Simulation summary

- Gd4GeO8 (Pnma), temp. 300 K: DFT-r2SCAN third- to second-order force ratio F_3/F_2 in percent at classical thermal displacements 15, four-phonon scattering as a percentage of all scattering of heat-carrying phonons 20, percent of lattice heat conduction due to interband phonon tunneling 16